{"formula": "BaNiS3", "sg": "No. 194", "case": "in the BaPdS3 lattice", "xc": "PBEsol+DMFT", "largest local d moment surviving at long times in the paramagnet [Bohr magnetons]": 0.050, "largest unscreened (instantaneous) d-shell local moment [Bohr magnetons]": 1.109}
{"formula": "Ni12Ag3Sn", "sg": "P4/mmm", "xc": "PBEsol+DMFT", "largest local d moment surviving at long times in the paramagnet [Bohr magnetons]": 0.455, "largest unscreened (instantaneous) d-shell local moment [Bohr magnetons]": 1.029, "quasiparticle mass enhancement": 2.410}
{"formula": "RbRuO3", "sg": "R-3m", "xc": "PBEsol+DMFT", "largest local d moment surviving at long times in the paramagnet [Bohr magnetons]": 0.272, "largest unscreened (instantaneous) d-shell local moment [Bohr magnetons]": 1.618, "quasiparticle mass enhancement": 1.260}
{"formula": "Cr2CN", "sg": "No. 59", "xc": "PBEsol+DMFT", "largest local d moment surviving at long times in the paramagnet [Bohr magnetons]": 0.249, "largest unscreened (instantaneous) d-shell local moment [Bohr magnetons]": 1.885, "quasiparticle mass enhancement": 1.357}
{"formula": "SrMn2N3", "sg": "No. 63", "xc": "PBEsol+DMFT", "largest local d moment surviving at long times in the paramagnet [Bohr magnetons]": 0.488, "largest unscreened (instantaneous) d-shell local moment [Bohr magnetons]": 1.985, "quasiparticle mass enhancement": 1.554}
{"formula": "MnCoAl2", "sg": "P4/mmm", "xc": "PBEsol+DMFT", "largest local d moment surviving at long times in the paramagnet [Bohr magnetons]": 1.471, "largest unscreened (instantaneous) d-shell local moment [Bohr magnetons]": 2.296, "quasiparticle mass enhancement": 2.680}
{"formula": "Ti2HfC", "sg": "No. 194", "xc": "PBEsol+DMFT", "largest local d moment surviving at long times in the paramagnet [Bohr magnetons]": 0.021, "largest unscreened (instantaneous) d-shell local moment [Bohr magnetons]": 1.552, "quasiparticle mass enhancement": 1.082}
{"formula": "FeNi7B4", "sg": "No. 35", "case": "[001], [010] shear strain component = +4.5%", "xc": "PBEsol+DMFT", "largest local d moment surviving at long times in the paramagnet [Bohr magnetons]": 0.992, "largest unscreened (instantaneous) d-shell local moment [Bohr magnetons]": 1.963, "quasiparticle mass enhancement": 1.745}
{"formula": "InNbS3", "sg": "P21/m", "xc": "PBEsol+DMFT", "largest local d moment surviving at long times in the paramagnet [Bohr magnetons]": 0.000, "largest unscreened (instantaneous) d-shell local moment [Bohr magnetons]": 1.653, "quasiparticle mass enhancement": 1.048}
{"formula": "Sc2Co3Al", "sg": "No. 194", "case": "in the Sc2Co3In lattice", "xc": "PBEsol+DMFT", "largest local d moment surviving at long times in the paramagnet [Bohr magnetons]": 0.589, "largest unscreened (instantaneous) d-shell local moment [Bohr magnetons]": 1.542, "quasiparticle mass enhancement": 1.804}
{"formula": "MoPtGa", "sg": "No. 65", "case": "uniaxial strain ε = +1% along [100]", "xc": "PBEsol+DMFT", "largest local d moment surviving at long times in the paramagnet [Bohr magnetons]": 0.190, "largest unscreened (instantaneous) d-shell local moment [Bohr magnetons]": 1.785, "quasiparticle mass enhancement": 1.129}
{"formula": "VMoSe3Te", "sg": "Cm", "xc": "PBEsol+DMFT", "largest local d moment surviving at long times in the paramagnet [Bohr magnetons]": 0.237, "largest unscreened (instantaneous) d-shell local moment [Bohr magnetons]": 1.827, "quasiparticle mass enhancement": 1.185}